* a-InZnO (In:Zn = 2:1), O atom (bonded to 1 In and 3 Zn; 3.47 Å from the defect) at interstitial H (charge -1; as a hydroxyl; nearest metals Zn at 2.2 Å, In at 2.6 Å, Zn at 2.9 Å, In at 3.1 Å and In at 3.1 Å): r2SCAN (remark: not checked against measurements; a learned potential made the glass; the structure isn't a minimum in HSE06; it may ionize in a larger cell; metals trap two of the electrons, and in HSE06 such forms are almost never as stable as charge +1; includes a lasting rearrangement of the glass; without the cell's charged background, about 0.2 eV higher per unit of positive charge; with the core hole its sign may differ) initial-state O 1s core-level binding energy shift relative to the O average in the defect-free film -0.35 eV, initial-state O 1s core-level binding energy shift relative to the same atom in the defect-free structure 0.10 eV
* amorphous InGaZnO_x (In/Ga/Zn molar ratio 10/1/1), O atom (bonded to 4 In; to 3 In without the defect; 2.54 Å from the defect) at an O vacancy holding two H (charge 0; as two H on metals; the missing O was bonded to 3 In and 1 Zn; nearest metals In at 2.1 Å, In at 2.2 Å, Zn at 2.3 Å, In at 3.1 Å and In at 3.2 Å): r2SCAN (remark: such values missed their lab check; a learned potential made the glass; the sign means little, as η is near 1) oxygen-17 quadrupolar coupling C_Q 1.50 MHz, η (EFG) 0.93